First-principles data

| compound | case | method | remark | result |
|---|---|---|---|---|
| Si(111) terminated with one Br per outermost Si atom | etch step (*Si)3SiBr + HBr(g) → (*Si)2SiBr2 + *SiH (HBr breaking the Si-Si back bond), periodic surface cell, 1.15 nm² in area | transition-state theory on rev-vdW-DF2//r2SCAN+rVV10 | r2SCAN+rVV10 missed its lab check on barriers; a lower path may exist | log10 of the rate of passing over the activation barrier in s⁻¹ per available site, gas reactant at 1 Torr, 25 °C -59.5; log10 of the rate of passing over the activation barrier in s⁻¹ per available site, gas reactant at 1 Torr, 250 °C -33.1; log10 of the rate of passing over the activation barrier in s⁻¹ per available site, gas reactant at 1 Torr, 600 °C -19.0; log10 k_ads→TS (s⁻¹) at 25 °C, adsorbed state as reactant -52.8; log10 k_ads→TS (s⁻¹) at 250 °C, adsorbed state as reactant -25.5 |
| hydroxylated α-cristobalite SiO2(101) with 4.9 single silanols per nm² | reaction O-SiMe3* + NH2 → O-SiMe2(CH2)* + NH3 (hydrogen abstraction by a radical; following O-H* + SiMe3(NMe2) → O-SiMe3* + HNMe2; the grafted Si is bonded to one O of the surface), slab model with a 1.63 nm² lateral cell | transition-state theory on ωB97M-V//r2SCAN+rVV10 | not checked against measurements; depends on whether the radical takes a hydrogen bond | log10 of the gas-surface reaction rate in s⁻¹ per free site at a reactant gas pressure of 1 Torr and 100 °C -1.9; log10 of the gas-surface reaction rate in s⁻¹ per free site at a reactant gas pressure of 1 Torr and 200 °C -0.8; log10 of the gas-surface reaction rate in s⁻¹ per free site at a reactant gas pressure of 1 Torr and 300 °C -0.1; log10 of the gas-surface reaction rate in s⁻¹ per free site at a reactant gas pressure of 1 Torr and 400 °C 0.5; log10 k_ads→TS (k in s⁻¹) at 100 °C 3.7; log10 k_ads→TS (k in s⁻¹) at 200 °C 5.7 |
| Si0.5Ge0.5(100)-(2×1) slab with every dimer atom bonded to a single Cl | etch step (*Ge)GeCl3 + Cl(g) → *Ge• + GeCl4(g) (Cl• breaking the last Ge-Ge back bond; once the site has reacted with 2 Cl2), initial bond lengths of one Ge at the site: Ge–Cl 2.17, 2.17 and 2.18 Å, Ge–Ge 2.57 Å, 1.22 nm² surface cell | transition-state theory on HSE06-D3(BJ)//r2SCAN+rVV10 with a ωB97M-V cluster correction | r2SCAN+rVV10 missed its lab check on barriers; a lower path may exist; includes the strain of a crowded layer; one random arrangement of the alloy; semilocal DFT tends to lower or remove radicals' barriers; without the halogen atom's spin-orbit coupling | log10 of the rate of passing over the activation barrier in s⁻¹ per available site, gas reactant at 1 Torr, 25 °C -2.1; log10 of the rate of passing over the activation barrier in s⁻¹ per available site, gas reactant at 1 Torr, 250 °C 0.6; log10 of the rate of passing over the activation barrier in s⁻¹ per available site, gas reactant at 1 Torr, 600 °C 2.1 |
| β-Si3N4(0001) with a mixed termination of 6.0 NH and 6.0 F per nm² | etch step (*N)2SiF2 + HF(g) → (*N)SiF3 + *NH (HF breaking the Si-N back bond; once the site has reacted with 1 HF; the site also has a dative bond to *NH2), simulation box with 1.50 nm² in-plane area | transition-state theory on rev-vdW-DF2//r2SCAN+rVV10 | r2SCAN+rVV10 missed its lab check on barriers | log₁₀[r(1 Torr, 25 °C)/s⁻¹] for reaction from the gas phase (r per free site) -7.2; log₁₀[r(1 Torr, 250 °C)/s⁻¹] for reaction from the gas phase (r per free site) -3.1; log₁₀[r(1 Torr, 600 °C)/s⁻¹] for reaction from the gas phase (r per free site) -0.9 |
| otherwise chlorine-terminated Ge(001) 2x1 surface | reaction Si2H6(g) → SiH3* + SiH3* (dissociative adsorption) at the two atoms of one dimer (bare Ge and bare Ge), slab model with a 2.56 nm² lateral cell | transition-state theory on r2SCAN+rVV10 | this method missed its lab check on barriers; the saddle may be that of another motion | log10 of the gas-surface reaction rate in s⁻¹ per free site at a reactant gas pressure of 1 Torr and 300 °C 4.3; log10 of the gas-surface reaction rate in s⁻¹ per free site at a reactant gas pressure of 1 Torr and 400 °C 4.0; log10 of the gas-surface reaction rate in s⁻¹ per free site at a reactant gas pressure of 1 Torr and 500 °C 3.7; log10 k_ads→TS (k in s⁻¹) at 300 °C 7.9; log10 k_ads→TS (k in s⁻¹) at 400 °C 8.7; log10 k_ads→TS (k in s⁻¹) at 500 °C 9.2 |